Calculated properties

Cu (110), bare, HfCl4 adsorbed on a full inhibitor layer of (dimethylamino)trimethylsilane (bound by SiMe3(NMe2) → SiC5H14N* + ½ H2; 1.9 per nm²), less one molecule per cell,, 1.08 nm² supercell
functional: r²SCAN+rVV10
remark: the inhibitors move aside, over an unknown barrier
shortest Hf–Cu distance between the molecule and the surface (Hf in the molecule, Cu in the surface): 2.71 angstrom
elevation of the precursor's Hf above the highest non-hydrogen atom of the undisturbed layer: -2.9 angstrom
adsorbate net charge from Bader analysis: -0.52 e